With r²SCAN, we obtain for Ni$_5$SrAs$_3$ (010) (Cmcm) (non-spin-polarized) a WF of 3.8 eV.